According to r2SCAN+rVV10 with HSE06 band edges, Pm-3n W(111) on P-3m1 SnS2(0001) (remark: this method failed a lab check: a barrier's change between two metals on one substrate) has an n-type SBH of 0.54 eV and a p-type SBH of 1.75 eV.
At the r2SCAN+rVV10 level, the Pt2Si3(10-10) [P6_3/mmc]/Pb2ZrTiO6(110) [I4mm] [perovskite (100)] interface (remark: this method failed a lab check: work of separation) shows a work per unit area to separate the interface into two free surfaces of 1.27 J/m².
According to r2SCAN+rVV10, the Ti3Se4(10-10) [P6_3/m]/YScO3(110) [Pnma] interface has a shortest distance across the interface of 1.86 Å and a dipole-induced potential shift at the interface of 2.09 eV.
According to HSE06 hybrid DFT, interstitial O at the Si0.5Ge0.5/Si(001) interface (1.69×10¹⁴ atoms/cm²) (remark: the alloy is an ordered stand-in) has a segregation energy from bulk Si of -0.09 eV, an energy to transfer the dopant from the Si0.5Ge0.5 interior to the interface of 0.03 eV, a partitioning energy (bulk Si0.5Ge0.5 minus bulk Si) of -0.11 eV and a shift in band alignment of Si0.5Ge0.5 with respect to silicon of 0.07 eV.
At the r2SCAN+rVV10 level, P63/mmc Ta2AlC(0001) on P63mc BeO(0001)A shows a shortest distance across the interface of 2.12 Å and a dipole-induced potential shift at the interface of 0.55 eV.
At the r2SCAN+rVV10 with HSE06 band edges level, a film of SrZrO3(110) [Pm-3m] on SrBiO3(010) [P2_1/c] shows a valence band offset ΔEv (positive if lower in SrBiO3) of -1.59 eV and a conduction band offset ΔEc (positive if lower in SrBiO3) of 2.17 eV.
At the r2SCAN+rVV10 level, the VIr3(110) [Pm-3m]/GeTe(11-20) [R3m] interface shows a shortest distance across the interface of 2.47 Å and a dipole-induced potential shift at the interface of 0.08 eV.
According to r2SCAN+rVV10, AgMg(110) on BN(0001) (layered boron nitride structure) has an equilibrium interface separation deq of 3.81 Å.
At the r2SCAN+rVV10 level, the Bi2Se3(0001) [R-3m]/Sb2Te3(0001) [R-3m] interface shows a work per unit area to separate the interface into two free surfaces of 0.33 J/m², a shortest distance across the interface of 3.72 Å and a dipole-induced potential shift at the interface of 0.34 eV.
According to r2SCAN+rVV10, the CoAl(110) [Pm-3m]/Ca3PN(110) [Pm-3m] interface has a shortest distance across the interface of 2.76 Å and a dipole-induced potential shift at the interface of 2.76 eV.
At the r2SCAN with HSE06 band edges level, the Ca5Au2–CdTe(001) interface (remark: this method failed its lab check) shows an n-type SBH of -0.36 eV and a p-type SBH of 1.61 eV.
According to r2SCAN meta-GGA, Hf3Si2 on GaSb(110) has an interface energy per unit area of 0.94 J/m².
At the HSE06 + spin-orbit coupling level, In0.4375Ga0.5625P0.1875Sb0.8125/Al0.375Ga0.625Sb on GaSb(001) shows a conduction band offset ΔEc (positive if lower in In0.4375Ga0.5625P0.1875Sb0.8125) of 0.563 eV, a valence band offset ΔEv (positive if lower in Al0.375Ga0.625Sb) of 0.120 eV, a calculated energy gap of In0.4375Ga0.5625P0.1875Sb0.8125 of 0.376 eV and a calculated energy gap of Al0.375Ga0.625Sb of 1.058 eV.
According to r2SCAN+rVV10, the CsO(011) [Immm]/MgCN2(01-12) [R-3m] interface has a work per unit area to separate the interface into two free surfaces of 0.25 J/m², a shortest distance across the interface of 3.31 Å and a dipole-induced potential shift at the interface of -0.39 eV.
According to r2SCAN meta-GGA, crystalline Zr3MoN4 deposited on a-Al2O3 (remark: a learned potential made the glass; this method failed its lab check) has an effective gate work function φm,eff of 3.020 eV.
According to r2SCAN+rVV10, the Ni2Si(100) [Pnma]/GeSe(100) [Pnma] interface (remark: this method failed a lab check: work of separation) has a work per unit area to separate the interface into two free surfaces of 1.83 J/m².